Calculated properties

crystal; space group; system; method; remark; result
LuGa2Al2; I4/mmm; +2% biaxial strain in the (001) plane, other dimensions held; CHGNet 0.3.0 (machine-learned potential); -; "energy relative to the unstrained cell 6.440 meV/atom; mean in-plane stress, positive in tension 2.742 GPa"
Mg4CaSr5Ba6; C2/m; -1% biaxial strain in the (010) plane; r²SCAN; doubtful; energy relative to the unstrained cell 0.586 meV/atom
GaCdSbS; R3m; -1.5% biaxial strain in the (11-20) plane; SevenNet-l3i5+D3(BJ) (machine-learned potential); -; "energy relative to the unstrained cell 2.597 meV/atom; mean in-plane stress, positive in tension -1.037 GPa"
ZnS; P63mc; +0.75% uniaxial strain along [1-100]; GGA-PBEsol; -; "energy relative to the unstrained cell 0.260 meV/atom; uniaxial stress, positive in tension 0.758 GPa"
orthorhombic-I ZrO2; Pbca; +4.5% shear strain between [010] and [001]; MACE-MPA-0 (machine-learned potential); -; "energy relative to the unstrained cell 7.374 meV/atom; shear stress 4.439 GPa"
1T-PtS2; -; +1.12% shear strain between [1-100] and [0001]; rVV10; -; "energy relative to the unstrained cell 0.202 meV/atom; shear stress 0.300 GPa"
AuPd2Pt; P4/mmm; +2% biaxial strain in the (001) plane; HSE12s+SOC; doubtful; energy relative to the unstrained cell 4.431 meV/atom
RbCsH2; P4/mmm; -1.2% biaxial strain in the (110) plane; PBEsol+D3(BJ); -; "energy relative to the unstrained cell 0.839 meV/atom; mean in-plane stress, positive in tension -0.509 GPa"
Cu3Co3Fe2; P-4m2; -2% uniaxial strain along [110]; EAM (force field); -; "energy relative to the unstrained cell 2.163 meV/atom; uniaxial stress, positive in tension -3.175 GPa"
SnPb4S3Se2; I4/mmm; +2% uniaxial strain along [110], other dimensions held; GGA-PBEsol; -; "energy relative to the unstrained cell 4.255 meV/atom; uniaxial stress, positive in tension 2.513 GPa"
AlFe7; I4/mmm; +3.6% biaxial strain in the (001) plane; MACE-MPA-0 (machine-learned potential); -; "energy relative to the unstrained cell 19.62 meV/atom; mean in-plane stress, positive in tension 7.151 GPa"
AlNiMoTa; F-43m; +1.5% uniaxial strain along [001], other dimensions held; EAM (force field); -; "energy relative to the unstrained cell 1.471 meV/atom; uniaxial stress, positive in tension 1.994 GPa"
V2Zn3O8; R-3m; +2% biaxial strain in the (0001) plane; GGA-PBEsol; -; "energy relative to the unstrained cell 4.789 meV/atom; mean in-plane stress, positive in tension 3.862 GPa"
Pd3Ti; Pmmn; +3% biaxial strain in the (001) plane; MACE-MPA-0 (machine-learned potential); -; "energy relative to the unstrained cell 21.00 meV/atom; mean in-plane stress, positive in tension 6.946 GPa"
Ga5IrZr; P4/mmm; +1% biaxial strain in the (001) plane; r²SCAN; doubtful; energy relative to the unstrained cell 2.026 meV/atom
Pt3NiSi8; Pm-3m; +1.2% biaxial strain in the (110) plane; AM05; doubtful; energy relative to the unstrained cell 1.109 meV/atom
Pt6GeSi2; Fmmm; +0.8% biaxial strain in the (001) plane; PET-OMAD-S (machine-learned potential); -; "energy relative to the unstrained cell 1.981 meV/atom; mean in-plane stress, positive in tension 2.591 GPa"
GaIn5As2Sb4; Pm; -0.5% uniaxial strain along [010]; PET-OMAD-S (machine-learned potential); -; "energy relative to the unstrained cell 0.051 meV/atom; uniaxial stress, positive in tension -0.150 GPa"
PtTe2; P-3m1; +1% biaxial strain in the (0001) plane; PET-OMat-S (machine-learned potential); -; "energy relative to the unstrained cell 2.230 meV/atom; mean in-plane stress, positive in tension 1.373 GPa"
CuAg8; C2/m; +3% biaxial strain in the (100) plane; PET-OMat-S (machine-learned potential); -; "energy relative to the unstrained cell 11.49 meV/atom; mean in-plane stress, positive in tension 3.398 GPa"
HgCd3S2Se2; R3m; -0.8% biaxial strain in the (11-20) plane; Stillinger-Weber (force field); -; "energy relative to the unstrained cell 1.244 meV/atom; mean in-plane stress, positive in tension -0.936 GPa"
FeMg2H6; Fm-3m; +6.75% shear strain between [110] and [001]; GGA-PBEsol; -; "energy relative to the unstrained cell 6.454 meV/atom; shear stress 4.315 GPa"
B20 CrGe; P213; -0.75% uniaxial strain along [111]; SevenNet-l3i5 (machine-learned potential); -; "energy relative to the unstrained cell 0.435 meV/atom; uniaxial stress, positive in tension -1.352 GPa"
WK4O5; I4; +2% biaxial strain in the (110) plane; r²SCAN; -; "energy relative to the unstrained cell 1.561 meV/atom; mean in-plane stress, positive in tension 0.643 GPa"
α-Al4SiC4; -; -1% uniaxial strain along [0001]; GGA-PBEsol; -; "energy relative to the unstrained cell 1.361 meV/atom; uniaxial stress, positive in tension -3.825 GPa"
GaIn2Zn2Ge; P1; +0.8% biaxial strain in the (001) plane; PET-MAD-S 1.6 (machine-learned potential); doubtful; "energy relative to the unstrained cell 0.581 meV/atom; mean in-plane stress, positive in tension 0.593 GPa"
Fe5Co4Ni; P4/m; +1.5% shear strain between [100] and [001]; MACE-MPA-0 (machine-learned potential); -; "energy relative to the unstrained cell 1.152 meV/atom; shear stress 2.107 GPa"
chalcopyrite ZnGeAs2; -; +2.4% uniaxial strain along [100]; r²SCAN; -; "energy relative to the unstrained cell 3.283 meV/atom; uniaxial stress, positive in tension 1.963 GPa"
InAl2As3; Imm2; +1% uniaxial strain along [001]; SevenNet-0 (machine-learned potential); -; "energy relative to the unstrained cell 0.413 meV/atom; uniaxial stress, positive in tension 0.523 GPa"
CuTlO2; P63/mmc; +3% biaxial strain in the (0001) plane; SevenNet-l3i5 (machine-learned potential); -; "energy relative to the unstrained cell 10.68 meV/atom; mean in-plane stress, positive in tension 3.435 GPa"
tetragonal SrSnO3; I4/mcm; +3% biaxial strain in the (001) plane, other dimensions held; rigid-ion Morse (force field); -; "energy relative to the unstrained cell 23.03 meV/atom; mean in-plane stress, positive in tension 8.540 GPa"
GeSiO4; Fdd2; +1.5% uniaxial strain along [001]; SevenNet-l3i5+D3(BJ) (machine-learned potential); -; "energy relative to the unstrained cell 0.673 meV/atom; uniaxial stress, positive in tension 0.977 GPa"